First-principles data

With WC, we obtain for a neutral vacancy on the phosphorus sublattice in CrPO5 (Cc, no. 9) (supercell size: 28 atoms, reference: pure elements) (remark: doubtful: it includes the strain energy of another functional's geometry) an E_f of 8.32 eV.
Calculations on a neutral vacancy on the selenium sublattice (site 2 of 2) in VSe2 (P6_3/mmc, no. 194) (supercell of 36 atoms, under vanadium-rich conditions) with SevenNet-0 (machine-learned potential) (remark: doubtful: it includes the strain energy of another functional's geometry) yield an E_f of 0.17 eV.
With PBEsol, we obtain for a neutral S-on-Se antisite in Ag2HgGeS2Se2 (C2) (32-atom cell, from the pure elements) an E_f of -0.10 eV.
With PBEsol, we obtain for a neutral Si vacancy in Zr3C2Si (P63/mmc) (36-atom cell, from the pure elements) an E_f of 2.24 eV.
Calculations on the neutral mercury self-interstitial in Rb5Hg19 (I4/m, no. 87) (supercell of 24 atoms, under rubidium-rich conditions) with PBEsol yield an E_f of 0.94 eV.
With r2SCAN, we obtain for a neutral vacancy on the barium sublattice in double perovskite Ba2MgUO6 (supercell size: 40 atoms, reference: pure elements) (remark: doubtful: it includes the strain energy of another functional's geometry) an E_f of 9.31 eV.
Calculations on a neutral vacancy on the magnesium sublattice in Mg2RhSi (P6_3/mmc, no. 194) (supercell size: 32 atoms, reference: pure elements) with PET-MAD-S 1.6 (machine-learned potential) yield an E_f of 0.44 eV.
Calculations on a neutral Ti vacancy (site 1 of 2) in Ti4AlC2S (P-6m2) (32-atom cell, from the pure elements) with PET-MAD-S 1.6 (machine-learned potential) yield an E_f of 4.31 eV.
With PBEsol, we obtain for neutral antisite niobium on the aluminum sublattice (next to 6 Al and 6 Ti) in TiNbAlN (P-6m2, no. 187) (supercell size: 32 atoms, reference: pure elements) an E_f of 1.13 eV.
Calculations on a neutral W vacancy (site 3 of 4) in Ti2W4CN5 (P3m1) (48-atom cell, from the pure elements) with r2SCAN yield an E_f of -0.19 eV.
Calculations on a neutral Al vacancy (site 2 of 2) in Zn3Al2Sn3N8 (Pm) (32-atom cell, from the pure elements) with LDA (remark: doubtful: it includes the strain energy of another functional's geometry) yield an E_f of 6.50 eV.
With LAK, we obtain for a neutral N interstitial in HfNb2VN4 (P3m1) (32-atom cell, from the pure elements) (remark: doubtful: it includes the strain energy of another functional's geometry) an E_f of 5.35 eV.
With PET-MAD-S 1.6 (machine-learned potential), we obtain for the neutral lithium self-interstitial in Fr2LiInCl6 (Fm-3m, no. 225) (supercell size: 30 atoms, reference: pure elements) an E_f of 0.03 eV.
Calculations on a neutral B vacancy in Co5B2Si (Fmmm) (32-atom cell, from the pure elements) with PBEsol (remark: doubtful: it relaxed to a cell whose proportions differ from the given one's by over 8%) yield an E_f of 1.41 eV.
Calculations on neutral antisite nickel on the silver sublattice in NiAgS4 (P2/c, no. 13) (supercell size: 24 atoms, reference: pure elements) with BEEF-vdW (remark: doubtful: it includes the strain energy of another functional's geometry) yield an E_f of -0.17 eV.
Calculations on a neutral vacancy on the copper sublattice (site 2 of 3) in CaAg2Cu9 (C2/m, no. 12) (supercell size: 36 atoms, reference: pure elements) with r2SCAN+SOC (remark: doubtful: it includes the strain energy of another functional's geometry) yield an E_f of 0.66 eV.